First-principles data

| Crystal | Symmetry | Case | Functional | Result |
|---|---|---|---|---|
| Ba2GeO4 | I4/mmm | - | r2SCAN | cell volume per atom 14.9 A^3/atom |
| AlGaInAs3 | Cc, #9 | - | PBE0 | calculated Eg^dir 2.010 eV |
| ZnCaSi2N4 | I-4, #82 | - | PBEsol | me* 0.34 mₑ |
| Pt8Mn | I4/mmm, #139 | +4.5% shear strain between [100] and [001] | vdW-DF-cx | electronic DOS in a window of about ±0.2 eV centered on the Fermi energy 1.222 states/eV per atom; near-EF spin polarization 25.23 %; largest single-site spin moment (m_max) 3.733 Bohr magnetons |
| Pt2SSe3 | P-3m1, #164 | - | HSE06 | calculated energy band gap 0.33 eV |
| Mg3Zn2Se5 | I-4m2 | - | r2SCAN+D3(BJ) | lowest zone-center optical phonon frequency (negative if imaginary) 50.18 cm-1; mean clamped-ion dielectric constant 4.994; n_avg (long-wavelength limit, mean over directions) 2.235; Δn (ne − no) -0.041 |
| Cu2Pt3Ge | Cmmm, #65 | - | r2SCAN | electronic DOS in a window of about ±0.2 eV centered on the Fermi energy 0.295 states/eV per atom; VRH shear modulus G 61.68 GPa; E_Hill 168.5 GPa; ν_VRH 0.366; polycrystalline longitudinal sound velocity 4.319 km s⁻¹; S-wave velocity of the polycrystalline material 1.987 km s⁻¹ |
| ZnSrBaTeO6 | F-43m, #216 | - | HSE06 | formation energy from the elements -2.03 eV per atom |